Q: What does HISS give for a Si•(Si₂Ge) dangling bond near the HfO2/SiO2/Si0.75Ge0.25(001) interface with the Si0.75Ge0.25 held to the Si in-plane lattice (0.4 Å into the Si0.75Ge0.25 from interface 1, the upper (001) face of Si0.75Ge0.25 against SiO2, total charge -1, reaction: Si-H + H in a bond of the channel → bare Si + H2) (remark: one path at one site in one model; the bonds that change differ from those named; the same calculation in HSE06 missed its lab check)?
A: The energy of the initial state relative to the neutral dangling bond alone, H2 in the gas and an electron at the conduction edge of Si0.75Ge0.25 is -0.41 eV, the energy of the transition state relative to the neutral dangling bond alone, H2 in the gas and an electron at the conduction edge of Si0.75Ge0.25 is 0.86 eV and the energy of the final state relative to the neutral dangling bond alone, H2 in the gas and an electron at the conduction edge of Si0.75Ge0.25 is -0.58 eV.